- MgHg3Te4(010) surface [#31], top layer MgHgTe2, then Hg2Te2: r2SCAN+rVV10 outer atoms move out from slab middle (Te) 0.25 Å, outer atoms move out from slab middle (Mg) -0.73 Å, outer atoms move out from slab middle (Hg) -0.69 Å
- GdBi2O4Cl(102) surface [#123], top layer O, then O and Bi: r²SCAN outer atoms move out from slab middle (O) -0.25 Å
- SrMg2Ir(001) surface [#63], top layer Mg, then SrIr: r²SCAN outer atoms move out from slab middle (Mg) -0.08 Å
- AgPtF6 [P-1], (10-1) surface, ending in half a plane of F over F: r²SCAN outer atoms move out from slab middle (F) -0.08 Å
- Bi2CuO4(100) surface [#108], top layer a half-occupied layer of Cu, then O: r²SCAN outer atoms move out from slab middle (Cu) -1.16 Å
- BaAl4O7(010) surface [#31], top layer 2 O, then BaAl2: r²SCAN outer atoms move out from slab middle (O) -0.07 Å
- LuCuAs2(102) surface [#129], top layer CuAs, then Lu: r²SCAN outer atoms move out from slab middle (Cu) -0.35 Å, outer atoms move out from slab middle (As) 0.07 Å
- MgAu2Ga [P63/mmc], (0001) surface, ending in half a plane of Mg over Au: r²SCAN outer atoms move out from slab middle (Mg) -0.27 Å
- Chevrel-phase Mo3S4(01-12) surface, top layer S, then S and Mo: r²SCAN outer atoms move out from slab middle (S) 0.06 Å
- MoFe2 Laves phase [P63/mmc], (10-11) surface, ending in half a plane of Fe over 2 Fe: r²SCAN outer atoms move out from slab middle (Fe) -0.26 Å
- La2TeS2(10-10) surface [#164], top layer a half-occupied layer of Te, then LaS: r2SCAN+rVV10 outer atoms move out from slab middle (Te) -0.12 Å
- Ba2BiSb2(011) surface [#71], top layer Sb, then Ba: r2SCAN+rVV10 outer atoms move out from slab middle (Sb) -0.03 Å
- YAl(110) surface [#63], top layer Y, then Al: r²SCAN outer atoms move out from slab middle (Y) -0.40 Å
- ErZnAsO(102) surface [#129], top layer ZnO, then As: r²SCAN outer atoms move out from slab middle (Zn) -0.17 Å, outer atoms move out from slab middle (O) -0.12 Å
- SrCa3Sn2(010) surface [#26], top layer Sr, then Sn: r²SCAN outer atoms move out from slab middle (Sr) -0.15 Å
- Sc5Si2Te(001) surface [#140], top layer a half-occupied layer of Te, then 2 Sc: r²SCAN outer atoms move out from slab middle (Te) -0.14 Å